| Formula | Space group | Theory | Heat of formation [eV per atom] |
|---|---|---|---|
| Be4P6N12Te | I-43m | r2SCAN | -0.85 |
| OsZn₂H₆ | Fm3̄m, #225 | r2SCAN | 0.04 |
| Ag2HfS3 | Cmce | r2SCAN | -0.96 |
| lithium aluminum tetrafluoride | P2₁/c, #14 | r2SCAN | -3.66 |